First-principles data

Formula, System, Method, Minimum nonbonded F(ads)···Mo(surf) distance [Å], "Largest C-F bond length change, adsorbed minus free molecule [Å]"
octafluorocyclobutane adsorbed on bare Mo(110), "coverage 0.89 per nm², intact", r2SCAN+rVV10, 3.12, 0.013